Computed values

PBEsol on HSE06 geometries gives the (O$_{\mathrm{i}}$ + O$_{\mathrm{i}}$) complex in α-Al$_{2}$O$_{3}$ (charge +1, spin 1/2, about C1 symmetry, nucleus: Al with 5 O at 1.77 to 2.11 Å, 2.48 Å from the atom with the most spin) (remark: the sign means little, as η is near 1) a quadrupole coupling eQVzz/h of ²⁷Al of -7.21 MHz.

r2SCAN on HSE06 geometries gives N on Al's site in wurtzite AlN in P63mc (charge +3, spin 1/2, about Cs symmetry, nucleus: Al with 4 N at 1.88 to 1.91 Å, 3.37 Å from the atom with the most spin) a quadrupole coupling eQVzz/h of ²⁷Al of 2.20 MHz and a net spin on the atom (in its Voronoi cell) of -0.001 electrons.

hybrid DFT (HSE06) gives Al on Sn's site in rutile SnO2 in P42/mnm (charge 0, spin 1/2, about C2v symmetry, nucleus: Al with 6 O at 1.85 to 2.12 Å, part of the defect, 2.12 Å from the atom with the most spin) a quadrupole coupling eQVzz/h of ²⁷Al of -3.34 MHz, a field-gradient asymmetry η of 0.23, a net spin on the atom (in its Voronoi cell) of -0.007 electrons, a net s spin on the atom (in its PAW sphere) of -0.001 electrons, a net p spin on the atom (in its PAW sphere) of -0.003 electrons and a net d spin on the atom (in its PAW sphere) of -0.002 electrons.

DD-PBE0 on HSE06 geometries gives the (Al$_{\mathrm{Si}}$ + O$_{\mathrm{i}}$) complex in diamond cubic Si (charge 0, spin 1/2, about Cs symmetry, nucleus: Al with 1 O at 1.69 Å and 3 Si at 2.39 to 2.55 Å, part of the defect, 2.55 Å from the atom with the most spin) (remark: this charge is never the stable one; probably depends on the cell's size; sensitive to the k-mesh) a quadrupole coupling eQVzz/h of ²⁷Al of 13.3 MHz and a net spin on the atom (in its Voronoi cell) of 0.096 electrons.